According to DD-PBE0 on HSE06 geometries, Zn on Al's site next to a vacancy of N in wurtzite AlN [P63mc] (charge -1, spin 1/2, about Cs symmetry, nucleus: N with 4 Al at 1.88 to 1.90 Å, 3.72 Å from the atom with the most spin, mean of 2 alike) has a ¹⁴N isotropic hyperfine coupling constant of 12.5 MHz, a ¹⁴N dipolar HFCC A_dip (A∥ = A_iso + 2A_dip) of 1.33 MHz, a quadrupolar coupling constant CQ for nitrogen-14 of -0.20 MHz and a site spin magnetisation (Voronoi-cell integration) of 0.030 electrons.
At the DD-PBE0 on HSE06 geometries level, Cd on Ga's site next to Zn on Ga's site in wurtzite GaN [P63mc] (charge -1, spin 1/2, about C1 symmetry, nucleus: N with 3 Ga at 1.92 to 1.93 Å and 1 Zn at 2.02 Å, 3.07 Å from the atom with the most spin) shows a ¹⁴N isotropic hyperfine coupling constant of 11.3 MHz, a ¹⁴N dipolar HFCC A_dip (A∥ = A_iso + 2A_dip) of 6.36 MHz and a site spin magnetisation (Voronoi-cell integration) of 0.122 electrons.
According to r2SCAN on HSE06 geometries, B on the N site (BN) in c-BN (charge +3, spin 1/2, about C1 symmetry, nucleus: N with 4 B at 1.55 to 1.58 Å, 2.02 Å from the atom with the most spin) (remark: this charge is never the stable one; in a test radical the isotropic part was over 25% off the all-electron value) has a ¹⁴N isotropic hyperfine coupling constant of 33.3 MHz and a ¹⁴N dipolar HFCC A_dip (A∥ = A_iso + 2A_dip) of 6.68 MHz.